When the reaction C6H15OSi* + H2O → C6H16OSi + OH* at a full inhibitor layer of butyl(dimethylamino)dimethylsilane (bound by SiMe2(nBu)(NMe2) + H* → SiC6H15* + C2H7N; 2.5 per nm²) on non-crystalline HfO2 with 6.7 surface OH groups per square nanometer (cell footprint 1.19 nm², gas pressure set to 10 Pa) is calculated with transition-state theory on HSE06-D3(BJ)//r2SCAN+rVV10 (remark: r2SCAN+rVV10 missed its lab check on layers' densities and losses; one patch of a glass that a learned potential made; other bonds change too), the Arrhenius activation energy for desorption of the gaseous product at 250 °C is 1.21 eV and the decadic logarithm of the rate constant for release of the gaseous product from the surface in s⁻¹ at 250 °C is 8.0.

When the reaction C7H15F3NSi* → CH2* + C6H13F3NSi* at a full inhibitor layer of (dimethylamino)dimethyl(3,3,3-trifluoropropyl)silane (bound by SiMe2(C2H4CF3)(NMe2) → SiC7H15NF3* + ½ H2; 1.9 per nm²) on clean Ru(0001) surface (cell footprint 1.57 nm²) is calculated with transition-state theory on rev-vdW-DF2//r2SCAN+rVV10 (remark: r2SCAN+rVV10 missed its lab check on layers' densities and losses; with estimated vibrations), the forward Arrhenius activation energy at 250 °C is 0.17 eV, the lg(k_forward/s⁻¹) at 250 °C is 11.0 and the log10 of the forward rate per site in s⁻¹ at 250 °C, ignoring the reverse reaction is 11.0.

When the reaction [C5H7O2]* + Zr(NMe2)4 → NMe2* + [C5H7O2]Zr(NMe2)3* (Zr(NMe2)4 = tetrakis(dimethylamido)zirconium) at a full inhibitor layer of acetylacetone (enol) (bound by Hacac → C5H7O2* + ½ H2; 3.4 per nm²), less one molecule per cell, on clean TiN(100) surface (cell footprint 1.78 nm², gas pressure set to 10 Pa) is calculated with transition-state theory on optB88-vdW//r2SCAN+rVV10 (remark: not checked against measurements; from a constrained structure, not a true saddle; the top may be a constrained point on the way into the layer; with estimated vibrations), the Arrhenius activation energy of the reaction from the adsorbed state at 250 °C is 1.69 eV, the log10 of the forward rate constant from the adsorbed state (s⁻¹) at 250 °C is -8.8 and the log10 of the forward rate per site in s⁻¹ at 250 °C, ignoring the reverse reaction is -16.1.

When the reaction TaCl5 → TaCl4* + Cl* at a full inhibitor layer of butanethiol (bound by BuSH → C4H9S* + ½ H2; 6.1 per nm²) on clean W(110) surface (cell footprint 1.48 nm²) is calculated with rev-vdW-DF2//r2SCAN+rVV10 (remark: not checked against measurements; the inhibitors move aside, over an unknown barrier), the ΔE_rxn (separated reactants → adsorbed products) is 1.90 eV.

When HfCl4 adsorbed on dried amorphous SiO2, with strained, exposed Si and 1.4 free OH per nm² (1.45 nm² cell) is calculated with transition-state theory on HSE06-D3(BJ)//r2SCAN+rVV10 (remark: not checked against measurements; one patch of a glass that a learned potential made; the slab has a lower form), the Arrhenius desorption activation energy of the intact molecule at 250 °C is 1.24 eV, the log10(k_des/s⁻¹) for molecular desorption at 150 °C is 2.3, the log10(k_des/s⁻¹) for molecular desorption at 250 °C is 5.2, the log10(k_des/s⁻¹) for molecular desorption at 350 °C is 7.1 and the log10(k_des/s⁻¹) for molecular desorption at 450 °C is 8.4.

We ran r2SCAN+rVV10 on the reaction MoO2(acac)2 → MoO2(acac)* + acac* (MoO2(acac)2 = bis(acetylacetonato)dioxomolybdenum) on bare Cu(111) (1.48 nm² cell) (remark: crowded by its periodic images; the saddle may be that of another motion) and found that its partial charge of the reacting Cu atom at the transition state from Bader analysis is 0.21 e and its partial charge of the reacting Mo atom at the transition state from Bader analysis is 2.30 e.